Computed values

- hexagonal moly disilicide: AFQMC on the volume (against r2SCAN) correction by AFQMC to the volume 1.6 %
- LaTaCuSi (space group P4/nmm): DFT (r2SCAN) volume 20.3 Å³/atom
- Pd3Ge2 (space group Cmcm): r2SCAN+DMFT at 600 K with a fixed double counting magnetic ions' share of the states at the poorer edge of the gap by DMFT, taken as 0 if there is no gap or a wide band sets it 0.00 %
- Sc2InN3 (space group Amm2): DFT (r2SCAN) largest atomic moment 0.65 μB, magnetisation 0.00 T, size of the spin polarisation at Fermi level 0.00 %, lead of parallel spins over the best other order -11 meV per magnetic atom
- Mn3PdGa8 (space group P4/mmm), double counting: fixed, bands: pbesol, kelvin: 600: PBEsol+DMFT at 600 K with a fixed double counting, paramagnetic paramagnet's gap by DMFT 0.0 eV, paramagnet's largest lasting local moment along one axis by DMFT 2.17 μB, largest instantaneous local moment along one axis by DMFT 2.69 μB
- Al2HfS5 (space group I-4m2): r2SCAN+rVV10 volume 20.0 Å³/atom
- LaCuSb2O5 (space group P21), non-spin-polarized: r2SCAN+rVV10 density 6.38 g/cm³, cohesive energy 5.09 eV/atom
- Si3PS (space group C2/m): r2SCAN+rVV10 net moment 0.00 μB/atom
- LiHg2InS4 (space group I-4): r2SCAN+rVV10 energy of formation -0.66 eV/atom
- ZrMo2N4 (space group C2/c): DFT (r2SCAN) net moment 0.00 μB/atom
- Ni2MnTe6 (space group P-31m): r2SCAN+rVV10 energy of formation -0.26 eV/atom
- Cu2RhIrRe2S8 (space group I-42m), start: r²SCAN: GW (G0W0@r2SCAN) calculated band gap 0.85 eV
- Na4Li5Cu5SiTe9(510) (space group C2221): DFT (r2SCAN) surface energy 0.27 J/m2
- Li9ZnFe10Se12S8 (space group I-4): r2SCAN+rVV10 largest atomic moment 3.45 μB, magnetisation 0.01 T, size of the spin polarisation at Fermi level 57 %, lead of parallel spins over the best other order -400 meV per magnetic atom
- Li2CoMn7Fe2W4O24 (space group P1): r2SCAN+U energy of formation -2.08 eV/atom
- Ti4N (space group Cmmm): r2SCAN+DMFT at 600 K with a fixed double counting magnetic ions' share of the states at the poorer edge of the gap by DMFT, taken as 0 if there is no gap or a wide band sets it 0.00 %
- Ti2Ni3Bi3 (space group P-1): r2SCAN+rVV10 net moment 0.00 μB/atom
- MgZr3N4(001) (space group I4/mmm): DFT (r2SCAN) surface energy 1.46 J/m2
- FeAu2 (space group I4/mmm): DFT (r2SCAN) largest atomic moment 3.27 μB, magnetisation 0.00 T, size of the spin polarisation at Fermi level 0.00 %, lead of parallel spins over the best other order -11 meV per magnetic atom
- Mn2Al5 (space group P63/mmc), (0001) surface: DFT (r2SCAN) surface energy 1.62 J/m2
- Ir2ReO6 (space group P42/mnm): DFT-PBEsol density 11.56 g/cm³, energy above competing phases 131 meV/atom, states at Fermi level 0.45 per eV per atom
- Mn2CoGe (space group Cm): DFT (r2SCAN) bulk modulus 89 GPa
- NaFe4Sb12 (space group R3): DFT (r2SCAN) density 6.50 g/cm³, energy above competing phases 270 meV/atom, cohesive energy 2.74 eV/atom, states at Fermi level 0.64 per eV per atom
- La2Zn3P4 (space group P21/m): r2SCAN+rVV10 calculated band gap 0.05 eV